Computed values

ZnScO2 (space group P21/c)
functional: DFT-r2SCAN
ρ_calc: 4.73 g/cc
energy above the lowest-energy combination of other phases: 83 meV/atom
E_coh per atom: 5.53 eV per atom
total density of states (TDOS) at EF: 0.02 per eV per atom

RuNb2O7 (space group P21/c)
functional: r2SCAN+rVV10
ρ_calc: 5.82 g/cc
energy above the lowest-energy combination of other phases: 21 meV/atom
E_coh per atom: 6.42 eV per atom
total density of states (TDOS) at EF: 0.16 per eV per atom

CuGe2O5 (space group Pmma)
functional: r2SCAN+rVV10
ρ_calc: 4.74 g/cc
energy above the lowest-energy combination of other phases: 105 meV/atom
E_coh per atom: 4.83 eV per atom

Ba2SrPb2Sn4 (space group Cmmm)
functional: r2SCAN+rVV10
ρ_calc: 7.31 g/cc
energy above the lowest-energy combination of other phases: 170 meV/atom
E_coh per atom: 3.44 eV per atom
total density of states (TDOS) at EF: 0.42 per eV per atom

BaB4O7 (barium tetraborate) (space group Pmn21)
functional: DFT-r2SCAN
ρ_calc: 4.56 g/cc
energy above the lowest-energy combination of other phases: -12 meV/atom
E_coh per atom: 6.70 eV per atom
observed: BaB4O7 (monoclinic, P21/c): density 3.57 g/cm³ (single crystal)

CaZn2O3 (space group Amm2)
functional: DFT-r2SCAN
ρ_calc: 4.84 g/cc
energy above the lowest-energy combination of other phases: 19 meV/atom
E_coh per atom: 4.40 eV per atom

NbFeBe4 (space group F-43m)
functional: DFT-r2SCAN
ρ_calc: 5.15 g/cc
energy above the lowest-energy combination of other phases: 71 meV/atom
E_coh per atom: 4.55 eV per atom
total density of states (TDOS) at EF: 0.66 per eV per atom

Co3Bi (space group P-1)
functional: r2SCAN+rVV10
ρ_calc: 9.66 g/cc
energy above the lowest-energy combination of other phases: 42 meV/atom
E_coh per atom: 4.34 eV per atom
total density of states (TDOS) at EF: 0.53 per eV per atom

CuMg3SbF5 (space group P21)
functional: r2SCAN+rVV10
ρ_calc: 4.24 g/cc
energy above the lowest-energy combination of other phases: 95 meV/atom
E_coh per atom: 4.54 eV per atom
total density of states (TDOS) at EF: 0.09 per eV per atom

GaTiN (space group P4/mmm)
functional: DFT-r2SCAN
ρ_calc: 5.44 g/cc
energy above the lowest-energy combination of other phases: 222 meV/atom
E_coh per atom: 5.18 eV per atom
total density of states (TDOS) at EF: 0.38 per eV per atom

AuP (space group Imma), spin polarisation off
functional: r2SCAN+rVV10
ρ_calc: 9.07 g/cc
E_coh per atom: 3.78 eV per atom

TaRh3Ge3 (space group Pm)
functional: DFT-r2SCAN
ρ_calc: 10.82 g/cc
energy above the lowest-energy combination of other phases: 126 meV/atom
E_coh per atom: 5.59 eV per atom
total density of states (TDOS) at EF: 0.50 per eV per atom

BeSi2O5 (space group P-1)
functional: r2SCAN+rVV10
ρ_calc: 2.42 g/cc
energy above the lowest-energy combination of other phases: 44 meV/atom
E_coh per atom: 6.48 eV per atom

SrMo2O4 (space group P42/mmc)
functional: DFT-r2SCAN
ρ_calc: 4.99 g/cc
energy above the lowest-energy combination of other phases: 197 meV/atom
E_coh per atom: 5.67 eV per atom

BiMoO3 (space group P21/c)
functional: r2SCAN+rVV10
ρ_calc: 8.22 g/cc
energy above the lowest-energy combination of other phases: 197 meV/atom
E_coh per atom: 5.00 eV per atom
total density of states (TDOS) at EF: 0.18 per eV per atom

Y2TiSnO6 (space group P-6m2)
functional: r2SCAN+rVV10
ρ_calc: 5.39 g/cc
energy above the lowest-energy combination of other phases: 274 meV/atom
E_coh per atom: 6.49 eV per atom
total density of states (TDOS) at EF: 0.19 per eV per atom